{"compound": "ordered Na0.4Li0.6F", "space_group": "I4/mmm", "system": "-1.5% (001) biaxial strain", "method": "GGA-PBEsol", "cell parameter a [angstrom]": 3.058, "unit-cell edge length c [angstrom]": 21.19, "theoretical density [g/cm^3]": 2.712, "average nearest-neighbor distance [angstrom]": 2.006, "shortest Na–neighbor distance in the first coordination shell [angstrom]": 2.163, "longest Na bond length in the first coordination shell [angstrom]": 2.410}